Simulation summary

With HSE06 ΔSCF on r²SCAN geometries, we obtain for a vacancy–indium defect pair (V$_\text{Zn}$–In$_\text{Zn}$) in zincblende ZnSe (charge -1, atom: Se with 3 Zn at 2.38 to 2.39 Å, 2.3 Å from the defect) (remark: such values missed their lab check, which had only other elements) a Se 3d XPS chemical shift relative to the defect-free host of -1.13 eV.